Computed values

Within r2SCAN meta-GGA, an interstitial N2 molecule in a-GaZnO with Ga:Zn = 1:5 (charge 0, as an N2 molecule, with N bonded to no metal, and N bonded to Zn at 2.45 Å) (remark: a learned potential made the glass) is found to have a N–N bond distance of 1.094 Å, a highest local vibrational mode frequency of the defect (harmonic, frozen host) of 2383 cm^-1 and a mean atoms-in-molecules (AIM) charge of that nitrogen of -0.03 e.

a N2_i molecule in a-In-Ga-Zn-O at an In:Ga:Zn atomic ratio of 3:2:1 (charge 0, as an N2 molecule, with N bonded to no metal, and N bonded to no metal) was studied in r2SCAN meta-GGA (remark: a learned potential made the glass), where its N–N bond distance equals 1.098 Å, its highest local vibrational mode frequency of the defect (harmonic, frozen host) equals 2342 cm^-1 and its mean atoms-in-molecules (AIM) charge of that nitrogen equals -0.07 e.

an interstitial N2 molecule in a-InGaO with In:Ga = 1:2 (charge 0, as an N2 molecule, with N bonded to no metal, and N bonded to no metal) was studied in r2SCAN meta-GGA (remark: a learned potential made the glass), where its N–N bond distance equals 1.095 Å, its highest local vibrational mode frequency of the defect (harmonic, frozen host) equals 2375 cm^-1 and its mean atoms-in-molecules (AIM) charge of that nitrogen equals -0.05 e.

an interstitial N2 molecule in a-InZnO with In:Zn = 1:2 (charge 0, as an N2 molecule, with N bonded to no metal, and N bonded to In at 2.45 Å) was studied in r2SCAN meta-GGA (remark: a learned potential made the glass), where its N–N bond distance equals 1.098 Å, its highest local vibrational mode frequency of the defect (harmonic, frozen host) equals 2338 cm^-1 and its mean atoms-in-molecules (AIM) charge of that nitrogen equals -0.07 e.

Within r2SCAN meta-GGA, an interstitial N2 molecule in amorphous In-Ga oxide (In:Ga = 2:1) (charge 0, as an N2 molecule, with N bonded to no metal, and N bonded to no metal) (remark: a learned potential made the glass) is found to have a N–N bond distance of 1.096 Å, a highest local vibrational mode frequency of the defect (harmonic, frozen host) of 2358 cm^-1 and a mean atoms-in-molecules (AIM) charge of that nitrogen of -0.07 e.